First-principles data

| Crystal | Space group | Method | Result |
|---|---|---|---|
| YCuAl5 | P4/mmm, #123 | r²SCAN | lowest optical phonon frequency at Γ (imaginary shown as negative) 142.5 1/cm |
| Na2TaSBr5 | I4mm, #107 | GGA-PBEsol | lowest optical phonon frequency at Γ (imaginary shown as negative) -57.45 1/cm; one-third of the trace of the high-frequency dielectric tensor 4.083; polarization-averaged long-wavelength refractive index 2.021 |
| KCaBN2 | I-4m2, #119 | r²SCAN | lowest optical phonon frequency at Γ (imaginary shown as negative) 107.3 1/cm |
| Mg3Sc3Rh2 | P-62m, #189 | PET-OMat-S (machine-learned potential) | lowest optical phonon frequency at Γ (imaginary shown as negative) 76.41 1/cm |